potassium thallium oxide (K<sub>3</sub>TlO<sub>2</sub>) in Iba2 by BEEF-vdW -> formation energy -0.9 eV/atom